| crystal | symmetry | method | remark | result | expt. |
|---|---|---|---|---|---|
| F-43m GaP(110) on Pa-3 RuS2(100), fit 2 | - | r2SCAN+rVV10 | - | ideal work of separation 1.20 J m⁻²; shortest nearest-neighbor distance across the interface 2.25 angstrom; interface dipole Δ 0.291 eV | - |
| Fm-3m Ag(110) on Fm-3m Rb2PtCl6(110) | - | r2SCAN+rVV10 with HSE06 band edges | this method failed a lab check: a barrier's change between two metals on one substrate | Schottky barrier Φ_n 0.374 eV; Schottky barrier Φ_p 2.64 eV | - |
| Fm-3m PbSe(100) on P63/mmc MoTe2(0001), fit 2 | - | r2SCAN+rVV10 | - | ideal work of separation 0.387 J m⁻²; shortest nearest-neighbor distance across the interface 3.77 angstrom; interface dipole Δ -0.0431 eV | - |
| orthorhombic FeAs2(010)/tetragonal CsAgO(110) interface | - | r2SCAN+rVV10 with HSE06 band edges | - | barrier height for holes going from the film to the substrate -0.114 eV; barrier height for electrons going from the substrate to the film -1.52 eV | - |
| 2D heterostructure MgBr2/In2Se3-down | - | r2SCAN+rVV10 with HSE06 band edges | - | barrier height for electrons going from the bottom layer to the top layer 1.86 eV | - |
| N2Zr5 | C2/c | r2SCAN | - | mean atomic volume 17 Å³/atom | - |
| monoclinic Ta2Se3(10-1) contact on tetragonal InGaP2(100) [zincblende (110)] | - | r2SCAN+rVV10 with HSE06 band edges | this method failed a lab check: a barrier's change between two metals on one substrate | Schottky barrier Φ_n 0.935 eV; Schottky barrier Φ_p 0.845 eV | - |
| hexagonal Zr5Al3C(10-10) deposited on orthorhombic SrBi2Ta2O9(100) | - | r2SCAN+rVV10 | this method failed a lab check: work of separation | ideal work of separation 3.64 J m⁻² | - |
| TiTe2–monolayer PdSe2 interface | - | r2SCAN+rVV10 | - | unrelaxed work of separation W_sep 0.277 J m⁻²; interlayer spacing at the contact 3.30 angstrom; contact work function 5.01 eV; vacuum-level shift ΔE_vac upon sheet adsorption 0.0124 eV | - |
| CaSi on InGaAs2(001) | - | r2SCAN with HSE06 band edges | this method failed a lab check: a barrier's change between two contacts on one III–V crystal; this method failed a lab check: a barrier's change between two nitrides or other such compounds on Si or Ge | Schottky barrier Φ_n -0.371 eV; Schottky barrier Φ_p 0.890 eV | - |
| orthorhombic HfSi(210) deposited on rhombohedral CaPtF6(10-11) | - | r2SCAN+rVV10 | - | shortest nearest-neighbor distance across the interface 1.75 angstrom; interface dipole Δ -1.60 eV | - |
| cubic Al(100) deposited on hexagonal SrAgP(10-12) | - | r2SCAN+rVV10 | this method failed a lab check: work of separation | ideal work of separation 1.39 J m⁻² | - |
| As2OSr4 | I4/mmm | r2SCAN+rVV10 | - | G-modulus 37 GPa; modulus of elasticity 90 GPa | - |
| 2D heterostructure HfSSe/HfSe2 | - | HSE06 with r2SCAN's spin-orbit shift | - | theoretical band gap of the bottom layer 1.13 eV; theoretical band gap of the top layer 1.41 eV | - |
| P63/mmc Ru(0001) on P21 Te2O5(100), fit 2 | - | r2SCAN+rVV10 | this method failed a lab check: work of separation | ideal work of separation 2.53 J m⁻² | - |
| tetragonal Pd4Se(110) deposited on monoclinic Ga2Se3(010) | - | r2SCAN+rVV10 | - | shortest nearest-neighbor distance across the interface 2.41 angstrom; interface dipole Δ -0.108 eV | - |
| 2D heterostructure GeI2/MgAl2S4 | - | r2SCAN+rVV10 with HSE06 band edges | this method failed a lab check: barrier for holes | barrier height for holes going from the bottom layer to the top layer 0.304 eV | - |
| orthorhombic RuGa2(001) deposited on cubic AlAs(111)A | - | r2SCAN+rVV10 | - | ideal work of separation 1.64 J m⁻²; shortest nearest-neighbor distance across the interface 2.36 angstrom; interface dipole Δ -0.856 eV | - |
| Pnma SrY2O4(100) on Cmcm InVO4(010) | - | r2SCAN+rVV10 | - | ideal work of separation 1.50 J m⁻²; shortest nearest-neighbor distance across the interface 1.79 angstrom; interface dipole Δ -3.79 eV | - |
| orthorhombic Ga(001) contact on cubic GaAs(110) | - | r2SCAN+rVV10 with HSE06 band edges | this method failed a lab check: a barrier's change between two metals on one substrate | Schottky barrier Φ_n 0.883 eV; Schottky barrier Φ_p 0.423 eV | Ga on GaAs: Schottky barrier for electrons = 0.59 eV (single crystal, (110) face, in situ cleaved, n-type, UPS), Schottky barrier for holes = 0.56 eV (single crystal, (110) face, in situ cleaved, p-type, UPS) |
| Hg0.125Mg0.875Se0.25Te0.75/HgCdTe (12.5% Hg) on a (110) MgTe substrate | - | HSE06 + SOC | - | barrier height for electrons going from the first layer to the second layer -0.330 eV; barrier height for holes going from the first layer to the second layer -0.614 eV; theoretical band gap of the first layer 1.95 eV; theoretical band gap of the second layer 1.01 eV | - |
| trigonal HfS2(0001) deposited on monoclinic La2SiO5(10-1) | - | r2SCAN+rVV10 | - | ideal work of separation 0.331 J m⁻²; shortest nearest-neighbor distance across the interface 2.89 angstrom; interface dipole Δ 0.0283 eV | - |
| R-3m HgIn(11-20) on P4/mmm NbRu(101) | - | r2SCAN+rVV10 | - | ideal work of separation 2.55 J m⁻²; shortest nearest-neighbor distance across the interface 2.84 angstrom; junction contact potential -0.425 eV | - |
| InAs/Cd0.75Mg0.25S0.5Se0.5 on a (110) InAs substrate | - | HSE06 + SOC | this method failed a lab check: barrier for electrons | barrier height for electrons going from the first layer to the second layer 0.471 eV | - |